{"formula": "orthorhombic HgPd2Sb2", "sg": "No. 59", "xc": "r²SCAN+rVV10", "volumetric mass density [g/cc]": 10.17, "energy relative to competing phases [meV/atom]": 32, "cohesive energy (E_coh) [eV atom⁻¹]": 3.36, "DOS(EF) [per eV per atom]": 0.38}